compound	symmetry	method	result
CuRa	R-3m	r2SCAN+rVV10	density 6.53 g/cm³; energy above competing phases 51 meV/atom; cohesive energy 2.85 eV/atom; states at Fermi level 0.44 per eV per atom
K2NiF4-type CoO4Sr2	-	r2SCAN+U	density 5.38 g/cm³; states at Fermi level 0.09 per eV per atom
AcPd	Cmcm	r2SCAN+rVV10	density 9.97 g/cm³; energy above competing phases -48 meV/atom; cohesive energy 4.96 eV/atom; states at Fermi level 0.62 per eV per atom
Cl6Na3Y	R-3	r2SCAN+rVV10	density 2.33 g/cm³; cohesive energy 3.92 eV/atom